DFT results

net ALD reaction WF6(g) + 3/2 SiH2Cl2(g) → W(s) + 3 HCl(g) + 3/2 SiF4(g); ωB97M-V with measured sublimation enthalpies (remark: this method missed its lab check); ΔrH(298 K) -3.88 eV
the reaction Ni(acac)2(g) + SiH3CH3(g) → NiSi(s) + 1/2 CH2CCHCCH(g) + 3/2 CH3CCH(g) + 4 CO(g) + 6 H2(g), acac: acetylacetonate; ωB97M-V with measured sublimation enthalpies and rev-vdW-DF2's formation energy of the solid (remark: this method missed its lab check); ΔrH(298 K) 7.84 eV